Q: What does DFT-HSE06 give for Cd5MgS4Te2 in P3m1, no. 156?
A: The theoretical largest energy gap near the Fermi level is 0.785 eV and the theoretical HOMO-LUMO energy gap ΔE_HL is 0.785 eV.

Q: What does DFT-HSE06 give for Cd3Mg2SSe4 in Imm2, no. 44?
A: The theoretical largest energy gap near the Fermi level is 2.327 eV and the theoretical HOMO-LUMO energy gap ΔE_HL is 2.327 eV.